DFT results

H/Ru(11-20) (hcp Ru) at 7.5 H atoms/nm² after random deposition and annealing, averaged over 2 configurations, surface cell area 80 Å² by PBEsol + Boltzmann transport (remark: the same calculation in r2SCAN missed its lab check) => fraction of drift momentum lost in surface scattering, 1 - p (0 if specular) 0.727, direction-averaged (ρ − ρ_bulk)·d per surface of a thick film 5.63 μΩ cm nm, (ρ − ρ_bulk)·d per surface of a thick film, current parallel to [0001] 3.00 μΩ cm nm, (ρ − ρ_bulk)·d per surface of a thick film, current parallel to [1-100] 8.26 μΩ cm nm
Cl-adsorbed NiAl(110) surface in the CsCl structure, 1 Cl atom per cell, surface unit cell of area 93 Å² by LAK + Boltzmann transport (remark: the same calculation in r2SCAN missed its lab check on pure metals) => fraction of drift momentum lost in surface scattering, 1 - p (0 if specular) 0.440, direction-averaged (ρ − ρ_bulk)·d per surface of a thick film 6.12 μΩ cm nm, (ρ − ρ_bulk)·d per surface of a thick film, current parallel to [001] 5.10 μΩ cm nm, (ρ − ρ_bulk)·d per surface of a thick film, current parallel to [1-10] 7.13 μΩ cm nm, cross section for diffuse scattering per defect 19.8 Å², Δ(ρt) relative to the clean surface, per defect per nm² 2.76 μΩ cm nm
CsCl-type IrAl(110) roughened by a two-layer-high mound of about one monolayer of its own atoms, surface unit cell of area 101 Å² by PBEsol + Boltzmann transport (remark: the same calculation in r2SCAN missed its lab check on pure metals; a wider cell would probably scatter more) => fraction of drift momentum lost in surface scattering, 1 - p (0 if specular) 0.427, direction-averaged (ρ − ρ_bulk)·d per surface of a thick film 17.44 μΩ cm nm, (ρ − ρ_bulk)·d per surface of a thick film, current parallel to [001] 12.20 μΩ cm nm, (ρ − ρ_bulk)·d per surface of a thick film, current parallel to [1-10] 22.50 μΩ cm nm
thin melt-and-quench Si₃N₄ overlayer on the (110) surface of bcc Mo, film areal density 50×10¹⁴ cm⁻², averaged over 2 structural models, A = 112 Å² by r2SCAN + Boltzmann transport (remark: this method missed its lab check; a learned potential made the layer) => fraction of drift momentum lost in surface scattering, 1 - p (0 if specular) 0.733, direction-averaged (ρ − ρ_bulk)·d per surface of a thick film 7.72 μΩ cm nm, (ρ − ρ_bulk)·d per surface of a thick film, current parallel to [001] 9.19 μΩ cm nm, (ρ − ρ_bulk)·d per surface of a thick film, current parallel to [1-10] 6.26 μΩ cm nm
thin melt-and-quench SiO₂ overlayer on the (100) surface of bcc Mo, film areal density 40×10¹⁴ cm⁻², averaged over 2 structural models, A = 159 Å² by PBEsol + Boltzmann transport (remark: the same calculation in r2SCAN missed its lab check; a learned potential made the layer; the bare face reconstructs in this cell) => fraction of drift momentum lost in surface scattering, 1 - p (0 if specular) 0.825, surface-scattering contribution to the resistivity–thickness product per surface, thick-film limit 10.10 μΩ cm nm
hcp Ru(10-10) roughened by 0.5 monolayer of its own atoms on random lattice sites and then under a thin melt-quenched RuO2 layer, layer of 42 atoms per nm², mean of 2 samples, cut with its top layer 0.78 Å above the next, 92 Å² surface cell by r2SCAN + Boltzmann transport (remark: this method missed its lab check; a learned potential made the layer) => fraction of drift momentum lost in surface scattering, 1 - p (0 if specular) 0.825, direction-averaged (ρ − ρ_bulk)·d per surface of a thick film 5.58 μΩ cm nm, (ρ − ρ_bulk)·d per surface of a thick film, current parallel to [1-210] 7.64 μΩ cm nm, (ρ − ρ_bulk)·d per surface of a thick film, current parallel to [0001] 3.53 μΩ cm nm
fcc Ir(111) capped with a thin melt-quenched TiN layer, film areal density 45×10¹⁴ cm⁻², averaged over 2 structural models, A = 102 Å² by PBEsol + Boltzmann transport (remark: the same calculation in r2SCAN missed its lab check; a learned potential made the layer; so thin a layer can crystallize, which makes the result depend on the cell) => fraction of drift momentum lost in surface scattering, 1 - p (0 if specular) 0.704, surface-scattering contribution to the resistivity–thickness product per surface, thick-film limit 4.14 μΩ cm nm
D513 Cu2Al3(11-20) with one adsorbed C atom per cell, surface unit cell of area 142 Å² by LAK + Boltzmann transport (remark: the same calculation in r2SCAN missed its lab check on pure metals; a wider cell would probably scatter more) => fraction of drift momentum lost in surface scattering, 1 - p (0 if specular) 0.674, direction-averaged (ρ − ρ_bulk)·d per surface of a thick film 19.16 μΩ cm nm, (ρ − ρ_bulk)·d per surface of a thick film, current parallel to [0001] 22.85 μΩ cm nm, (ρ − ρ_bulk)·d per surface of a thick film, current parallel to [1-100] 15.45 μΩ cm nm, cross section for diffuse scattering per defect 49.8 Å², Δ(ρt) relative to the clean surface, per defect per nm² 14.16 μΩ cm nm
MnP-type NiSi(010) surface with an annealed, randomly deposited C coverage of 7.9 nm⁻², averaged over 2 configurations, surface cell area 114 Å² by PBEsol + Boltzmann transport (remark: the same calculation in r2SCAN missed its lab check on pure metals) => fraction of drift momentum lost in surface scattering, 1 - p (0 if specular) 0.738, direction-averaged (ρ − ρ_bulk)·d per surface of a thick film 16.05 μΩ cm nm, (ρ − ρ_bulk)·d per surface of a thick film, current parallel to [100] 12.15 μΩ cm nm, (ρ − ρ_bulk)·d per surface of a thick film, current parallel to [001] 19.93 μΩ cm nm
O/θ-CuAl₂(001) (Al termination, 1 adatom/cell), surface unit cell of area 144 Å² by r2SCAN + Boltzmann transport (remark: this method missed its lab check on pure metals) => fraction of drift momentum lost in surface scattering, 1 - p (0 if specular) 0.324, surface-scattering contribution to the resistivity–thickness product per surface, thick-film limit 6.44 μΩ cm nm, cross section for diffuse scattering per defect 20.1 Å², Δ(ρt) relative to the clean surface, per defect per nm² 4.01 μΩ cm nm
Al/Sc-terminated L12 Al3Sc(110) with a flat, clean surface, primitive surface cell by PBEsol + Boltzmann transport (remark: the same calculation in r2SCAN missed its lab check on pure metals) => fraction of drift momentum lost in surface scattering, 1 - p (0 if specular) 0.172, direction-averaged (ρ − ρ_bulk)·d per surface of a thick film 4.25 μΩ cm nm, (ρ − ρ_bulk)·d per surface of a thick film, current parallel to [001] 4.88 μΩ cm nm, (ρ − ρ_bulk)·d per surface of a thick film, current parallel to [1-10] 3.62 μΩ cm nm, diffuse scattering fraction 1 - p before relaxation (0 for specular scattering) 0.187, resistivity increase due to surface scattering times film thickness, per surface, for thick films with specularity set to zero 24.67 μΩ cm nm
Si-terminated B20 CoSi(201) with a flat, clean surface, cut with its top layer 0.37 Å above the next (Si) layer, primitive surface cell by PBEsol + Boltzmann transport (remark: the same calculation in r2SCAN missed its lab check on pure metals; leaves out conduction by topological surface states; a lower electronic state was found but not used) => fraction of drift momentum lost in surface scattering, 1 - p (0 if specular) 0.305, direction-averaged (ρ − ρ_bulk)·d per surface of a thick film 55.94 μΩ cm nm, (ρ − ρ_bulk)·d per surface of a thick film, current parallel to [010] 31.50 μΩ cm nm, (ρ − ρ_bulk)·d per surface of a thick film, current parallel to [10-2] 79.92 μΩ cm nm, diffuse scattering fraction 1 - p before relaxation (0 for specular scattering) 0.285, resistivity increase due to surface scattering times film thickness, per surface, for thick films with specularity set to zero 183.22 μΩ cm nm
bcc Mo(110) roughened by 0.5 monolayer of its own atoms on random lattice sites, mean of 2 samples, 112 Å² surface cell by LAK + Boltzmann transport (remark: the same calculation in r2SCAN missed its lab check) => fraction of drift momentum lost in surface scattering, 1 - p (0 if specular) 0.771, direction-averaged (ρ − ρ_bulk)·d per surface of a thick film 8.39 μΩ cm nm, (ρ − ρ_bulk)·d per surface of a thick film, current parallel to [001] 10.23 μΩ cm nm, (ρ − ρ_bulk)·d per surface of a thick film, current parallel to [1-10] 6.56 μΩ cm nm
clean Si-terminated WSi₂(101) surface (C11b), surface termination: first layer 0.98 Å above second layer ((Si)), primitive in-plane cell by PBEsol + Boltzmann transport (remark: the same calculation in r2SCAN missed its lab check on pure metals) => fraction of drift momentum lost in surface scattering, 1 - p (0 if specular) 0.488, direction-averaged (ρ − ρ_bulk)·d per surface of a thick film 46.41 μΩ cm nm, (ρ − ρ_bulk)·d per surface of a thick film, current parallel to [010] 4.40 μΩ cm nm, (ρ − ρ_bulk)·d per surface of a thick film, current parallel to [10-1] 87.79 μΩ cm nm, diffuse scattering fraction 1 - p before relaxation (0 for specular scattering) 0.488, resistivity increase due to surface scattering times film thickness, per surface, for thick films with specularity set to zero 95.17 μΩ cm nm
Si-terminated C54 TiSi2(010) with a flat, clean surface, cut with its top layer 0.72 Å above the next (Ti) layer, 163 Å² surface cell, with a the shortest axis and c the longest by LAK + Boltzmann transport (remark: the same calculation in r2SCAN missed its lab check on pure metals; the bare face reconstructs in this cell) => fraction of drift momentum lost in surface scattering, 1 - p (0 if specular) 0.446, direction-averaged (ρ − ρ_bulk)·d per surface of a thick film 8.63 μΩ cm nm, (ρ − ρ_bulk)·d per surface of a thick film, current parallel to [100] 4.61 μΩ cm nm, (ρ − ρ_bulk)·d per surface of a thick film, current parallel to [001] 12.91 μΩ cm nm, diffuse scattering fraction 1 - p before relaxation (0 for specular scattering) 0.178, resistivity increase due to surface scattering times film thickness, per surface, for thick films with specularity set to zero 19.37 μΩ cm nm
face-centred cubic rhodium (110) with 16.3 × 10¹⁸ oxygen atoms per m², deposited randomly and annealed, averaged over 2 configurations, surface cell area 123 Å² by PBEsol + Boltzmann transport (remark: the same calculation in r2SCAN missed its lab check; a lower electronic state was found but not used) => fraction of drift momentum lost in surface scattering, 1 - p (0 if specular) 0.892, direction-averaged (ρ − ρ_bulk)·d per surface of a thick film 5.35 μΩ cm nm, (ρ − ρ_bulk)·d per surface of a thick film, current parallel to [1-10] 4.22 μΩ cm nm, (ρ − ρ_bulk)·d per surface of a thick film, current parallel to [001] 6.47 μΩ cm nm
sulfur adsorption system on fcc copper (100) with one adsorbed atom per cell, surface unit cell of area 102 Å² by LAK + Boltzmann transport (remark: the same calculation in r2SCAN missed its lab check) => fraction of drift momentum lost in surface scattering, 1 - p (0 if specular) 0.386, surface-scattering contribution to the resistivity–thickness product per surface, thick-film limit 4.40 μΩ cm nm, cross section for diffuse scattering per defect 38.7 Å², Δ(ρt) relative to the clean surface, per defect per nm² 4.42 μΩ cm nm
Pd/Si-terminated Fe2P-type Pd2Si(0001) with 12.4 O atoms per nm², deposited at random and annealed, mean of 2 samples, cut with its top layer 1.75 Å above the next (Pd/Si) layer, termination variant 1, 145 Å² surface cell by LAK + Boltzmann transport (remark: the same calculation in r2SCAN missed its lab check on pure metals; some of the deposited atoms didn't stay) => fraction of drift momentum lost in surface scattering, 1 - p (0 if specular) 0.515, surface-scattering contribution to the resistivity–thickness product per surface, thick-film limit 24.75 μΩ cm nm
O-adsorbed PdSi(010) surface in the MnP structure, 1 O atom per cell, surface unit cell of area 137 Å² by r2SCAN + Boltzmann transport (remark: this method missed its lab check on pure metals) => fraction of drift momentum lost in surface scattering, 1 - p (0 if specular) 0.724, direction-averaged (ρ − ρ_bulk)·d per surface of a thick film 16.65 μΩ cm nm, (ρ − ρ_bulk)·d per surface of a thick film, current parallel to [100] 13.79 μΩ cm nm, (ρ − ρ_bulk)·d per surface of a thick film, current parallel to [001] 19.50 μΩ cm nm, cross section for diffuse scattering per defect 37.8 Å², Δ(ρt) relative to the clean surface, per defect per nm² 8.70 μΩ cm nm
clean, flat bcc W(110) surface, p(1×1) cell by PBEsol + spin-orbit coupling + Boltzmann transport (remark: the same calculation in r2SCAN missed its lab check) => fraction of drift momentum lost in surface scattering, 1 - p (0 if specular) 0.066, direction-averaged (ρ − ρ_bulk)·d per surface of a thick film 1.05 μΩ cm nm, (ρ − ρ_bulk)·d per surface of a thick film, current parallel to [001] 0.52 μΩ cm nm, (ρ − ρ_bulk)·d per surface of a thick film, current parallel to [1-10] 1.57 μΩ cm nm, diffuse scattering fraction 1 - p before relaxation (0 for specular scattering) 0.069, resistivity increase due to surface scattering times film thickness, per surface, for thick films with specularity set to zero 15.76 μΩ cm nm
fcc Ir(111) capped with a thin melt-quenched TaN layer, film areal density 45×10¹⁴ cm⁻², averaged over 2 structural models, A = 102 Å² by LAK + Boltzmann transport (remark: the same calculation in r2SCAN missed its lab check; a learned potential made the layer) => fraction of drift momentum lost in surface scattering, 1 - p (0 if specular) 0.744, surface-scattering contribution to the resistivity–thickness product per surface, thick-film limit 4.41 μΩ cm nm
Nb-terminated A15 Nb3Al(110) with a flat, clean surface, surface termination: first layer 0.92 Å above second layer ((Al)), primitive in-plane cell by PBEsol + Boltzmann transport (remark: the same calculation in r2SCAN missed its lab check on pure metals) => fraction of drift momentum lost in surface scattering, 1 - p (0 if specular) 0.566, direction-averaged (ρ − ρ_bulk)·d per surface of a thick film 8.28 μΩ cm nm, (ρ − ρ_bulk)·d per surface of a thick film, current parallel to [001] 6.64 μΩ cm nm, (ρ − ρ_bulk)·d per surface of a thick film, current parallel to [1-10] 9.94 μΩ cm nm, diffuse scattering fraction 1 - p before relaxation (0 for specular scattering) 0.584, resistivity increase due to surface scattering times film thickness, per surface, for thick films with specularity set to zero 14.62 μΩ cm nm
face-centred cubic aluminum (100) with 15.7 × 10¹⁸ oxygen atoms per m², deposited randomly and annealed, averaged over 2 configurations, surface cell area 128 Å² by r2SCAN + Boltzmann transport (remark: this method missed its lab check) => fraction of drift momentum lost in surface scattering, 1 - p (0 if specular) 0.622, surface-scattering contribution to the resistivity–thickness product per surface, thick-film limit 7.03 μΩ cm nm
Mo-terminated A15 Mo3Si(110) with a flat, clean surface, cut with its top layer 0.86 Å above the next (Mo) layer, termination variant 1, primitive surface cell by LAK + Boltzmann transport (remark: the same calculation in r2SCAN missed its lab check on pure metals) => fraction of drift momentum lost in surface scattering, 1 - p (0 if specular) 0.312, direction-averaged (ρ − ρ_bulk)·d per surface of a thick film 5.27 μΩ cm nm, (ρ − ρ_bulk)·d per surface of a thick film, current parallel to [001] 2.13 μΩ cm nm, (ρ − ρ_bulk)·d per surface of a thick film, current parallel to [1-10] 8.42 μΩ cm nm, diffuse scattering fraction 1 - p before relaxation (0 for specular scattering) 0.345, resistivity increase due to surface scattering times film thickness, per surface, for thick films with specularity set to zero 16.91 μΩ cm nm
Si-terminated fluorite CoSi2(111) with one adsorbed Ru atom per cell, cut with its top layer 0.77 Å above the next (Co) layer, 147 Å² surface cell by PBEsol + Boltzmann transport (remark: the same calculation in r2SCAN missed its lab check on pure metals) => fraction of drift momentum lost in surface scattering, 1 - p (0 if specular) 0.707, surface-scattering contribution to the resistivity–thickness product per surface, thick-film limit 13.14 μΩ cm nm, cross section for diffuse scattering per defect 54.7 Å², Δ(ρt) relative to the clean surface, per defect per nm² 10.17 μΩ cm nm
fcc Ir(100) roughened by 0.25 monolayer of its own atoms on random lattice sites, mean of 2 samples, 118 Å² surface cell by r2SCAN + Boltzmann transport (remark: this method missed its lab check) => fraction of drift momentum lost in surface scattering, 1 - p (0 if specular) 0.714, surface-scattering contribution to the resistivity–thickness product per surface, thick-film limit 5.29 μΩ cm nm
(110) surface of fluorite PtAl₂ with one Cl adatom per cell, surface unit cell of area 148 Å² by PBEsol + spin-orbit coupling + Boltzmann transport (remark: the same calculation in r2SCAN missed its lab check on pure metals) => fraction of drift momentum lost in surface scattering, 1 - p (0 if specular) 0.435, direction-averaged (ρ − ρ_bulk)·d per surface of a thick film 6.72 μΩ cm nm, (ρ − ρ_bulk)·d per surface of a thick film, current parallel to [1-10] 5.68 μΩ cm nm, (ρ − ρ_bulk)·d per surface of a thick film, current parallel to [001] 7.77 μΩ cm nm, cross section for diffuse scattering per defect 13.7 Å², Δ(ρt) relative to the clean surface, per defect per nm² 2.12 μΩ cm nm
D022 Al3Hf(112) with one adsorbed F atom per cell, surface unit cell of area 116 Å² by PBEsol + spin-orbit coupling + Boltzmann transport (remark: the same calculation in r2SCAN missed its lab check on pure metals) => fraction of drift momentum lost in surface scattering, 1 - p (0 if specular) 0.858, direction-averaged (ρ − ρ_bulk)·d per surface of a thick film 22.93 μΩ cm nm, (ρ − ρ_bulk)·d per surface of a thick film, current parallel to [11-1] 27.57 μΩ cm nm, (ρ − ρ_bulk)·d per surface of a thick film, current parallel to [1-10] 18.29 μΩ cm nm, cross section for diffuse scattering per defect 16.2 Å², Δ(ρt) relative to the clean surface, per defect per nm² 4.32 μΩ cm nm
fcc Rh(100) capped with a thin melt-quenched SiC layer, film areal density 43×10¹⁴ cm⁻², averaged over 2 structural models, A = 116 Å² by r2SCAN + Boltzmann transport (remark: this method missed its lab check; a learned potential made the layer) => fraction of drift momentum lost in surface scattering, 1 - p (0 if specular) 0.618, surface-scattering contribution to the resistivity–thickness product per surface, thick-film limit 4.12 μΩ cm nm
Si-terminated fluorite NiSi2(111) with one adsorbed Si atom per cell, termination with the outermost layer 0.78 Å above the (Ni) layer beneath it, 151 Å² surface supercell by PBEsol + Boltzmann transport (remark: the same calculation in r2SCAN missed its lab check on pure metals) => fraction of drift momentum lost in surface scattering, 1 - p (0 if specular) 0.664, surface-scattering contribution to the resistivity–thickness product per surface, thick-film limit 18.82 μΩ cm nm, cross section for diffuse scattering per defect 25.1 Å², Δ(ρt) relative to the clean surface, per defect per nm² 7.11 μΩ cm nm
thin melt-and-quench TiN overlayer on the (211) surface of bcc Mo, film areal density 44×10¹⁴ cm⁻², averaged over 2 structural models, A = 146 Å² by PBEsol + Boltzmann transport (remark: the same calculation in r2SCAN missed its lab check; a learned potential made the layer; so thin a layer can crystallize, which makes the result depend on the cell) => fraction of drift momentum lost in surface scattering, 1 - p (0 if specular) 0.765, direction-averaged (ρ − ρ_bulk)·d per surface of a thick film 8.52 μΩ cm nm, (ρ − ρ_bulk)·d per surface of a thick film, current parallel to [1-1-1] 7.68 μΩ cm nm, (ρ − ρ_bulk)·d per surface of a thick film, current parallel to [01-1] 9.36 μΩ cm nm
Ni-terminated δ-Ni2Si(001) with a flat, clean surface, surface termination: first layer 0.38 Å above second layer ((Si)), primitive in-plane cell by PBEsol + Boltzmann transport (remark: the same calculation in r2SCAN missed its lab check on pure metals) => fraction of drift momentum lost in surface scattering, 1 - p (0 if specular) 0.249, direction-averaged (ρ − ρ_bulk)·d per surface of a thick film 4.53 μΩ cm nm, (ρ − ρ_bulk)·d per surface of a thick film, current parallel to [010] 5.67 μΩ cm nm, (ρ − ρ_bulk)·d per surface of a thick film, current parallel to [100] 3.40 μΩ cm nm, diffuse scattering fraction 1 - p before relaxation (0 for specular scattering) 0.244, resistivity increase due to surface scattering times film thickness, per surface, for thick films with specularity set to zero 18.23 μΩ cm nm